Computed values

Compound & Space group & System & Theory & Result \\
\hline
Mg4IrCu & I422, tetragonal & at 7.5 GPa & hybrid DFT (HSE06) & N(E) within ~0.2 eV of E_F 0.135 states/eV per atom \\
Cr3N2 & R-3m, rhombohedral & - & DFT-LDA & N(E) within ~0.2 eV of E_F 0.726 states/eV per atom \\
SrPtSb & P-6m2, hexagonal & - & hybrid DFT (HSE06) & N(E) within ~0.2 eV of E_F 0.460 states/eV per atom; mean carrier speed at the Fermi energy 6.258 10⁵ m/s \\
B4AlSb3As2 & Imm2 & +1.5% uniaxial strain along [001] & SCAN+rVV10 & N(E) within ~0.2 eV of E_F 0.064 states/eV per atom \\